First-principles data

When a (110)-oriented surface of cubic CoRhFe2 in Fm-3m (film 8.2 angstroms in thickness) is calculated with PBEsol, the calculated band gap is 0.0 eV.
When an As-for-Ge substitution in rhombohedral Si6C5Ge in R3 (1 of 4 replaced) is calculated with PBEsol, the lattice constant a is 5.560 Å, the lattice parameter c is 15.82 Å, the average nearest-neighbor distance at the 4-coordinate dopant site is 2.259 Å and the per-atom volume change ΔV/V0 is -0.174 %.
When rhombohedral ordered AlAs0.75Sb0.25 in R3m is calculated with PBE, the lowest optical phonon frequency at Γ (imaginary shown as negative) is 48.17 cm-1.
We ran HSEsol on a (100)-oriented slab of In2NP (thickness ≈ 8 Å, indices referred to the ordered cell, As substituted for the outermost P) and found that its calculated minimum direct band gap is 1.616 eV.